First-principles data

hexagonal Sc3Sn2Si3 [P-62m] | OFR2 (remark: doubtful: it includes the strain energy of another functional's geometry) | formation energy from the elements -0.4 eV atom⁻¹
monoclinic WReS2Te2 [Cm] | rVV10 | formation energy from the elements -0.3 eV atom⁻¹
orthorhombic NbVMo3 [Cmcm] | DFT-PBEsol | formation energy from the elements -0.1 eV atom⁻¹
tetragonal BaFe2Se4 [I4/m] | DFT-r2SCAN (remark: not the ground state; doubtful) | formation energy from the elements -0.7 eV atom⁻¹
trigonal RuCu2Al6 [P-3m1] | r2SCAN+SOC (remark: doubtful: it includes the strain energy of another functional's geometry) | formation energy from the elements -0.3 eV atom⁻¹
tetragonal ZrTi2C3 [I4/mmm] | PET-OMat-S (machine-learned potential) | formation energy from the elements -0.8 eV atom⁻¹
Lu2PbCl2 [R-3m], sheet, 1 layer | r2SCAN+D3(BJ) | formation energy from the elements -1.5 eV atom⁻¹
tetragonal Zr2Nb2CN [P4mm] | DFT (LDA) | formation energy from the elements -0.8 eV atom⁻¹
orthorhombic Pd3Se [Cmcm] | r2SCAN+SOC (remark: doubtful: it includes the strain energy of another functional's geometry) | formation energy from the elements -0.2 eV atom⁻¹
CrRh2 [P63/mmc] | r2SCAN+rVV10 | formation energy from the elements 0.0 eV atom⁻¹
orthorhombic CaZrN2 [Imma] | DFT (LDA) (remark: doubtful: it includes the strain energy of another functional's geometry) | formation energy from the elements -2.0 eV atom⁻¹
InGaSe2 [Imm2] | DFT (LDA) (remark: doubtful: it includes the strain energy of another functional's geometry) | formation energy from the elements -0.5 eV atom⁻¹
monoclinic La3YSn4 [Cm] | MACE-MPA-0 (machine-learned potential) | formation energy from the elements -0.8 eV atom⁻¹
RhSb3S8 [R-3m], sheet, 1 layer | PET-OMAD-S (machine-learned potential) (remark: doubtful: it includes the strain energy of another functional's geometry) | formation energy from the elements -0.3 eV atom⁻¹
tetragonal YCo4Sn2Ge4 [I-42m] | rev-vdW-DF2 (remark: doubtful: it includes the strain energy of another functional's geometry) | formation energy from the elements -0.4 eV atom⁻¹
orthorhombic SrCaInN [Cmcm] | DFT-PBEsol | formation energy from the elements -0.7 eV atom⁻¹
monoclinic Ag9Cu [C2/m] | DFT-r2SCAN | formation energy from the elements 0.0 eV atom⁻¹
tetragonal AgBi2SbTe4 [I4/mmm] | r2SCAN+D3(BJ)-ATM | formation energy from the elements -0.1 eV atom⁻¹
Sn2GeSi3C2 [Pm] | DFT-r2SCAN | formation energy from the elements 0.6 eV atom⁻¹
tetragonal TiTaSi [P4/nmm] | DFT-PBEsol | formation energy from the elements -0.6 eV atom⁻¹
cubic Mg2NiCu [Fm-3m] | DFT-PBEsol | formation energy from the elements -0.1 eV atom⁻¹
orthorhombic Ta4MoWCo10 [Fmmm] | DFT-PBEsol | formation energy from the elements -0.2 eV atom⁻¹
monoclinic Mo3IrPt2 [P2/m] | DFT-HSE06 (remark: doubtful: it includes the strain energy of another functional's geometry) | formation energy from the elements -0.4 eV atom⁻¹
monoclinic Al3GaSe4TeS [Pm] | DFT-r2SCAN | formation energy from the elements -0.9 eV atom⁻¹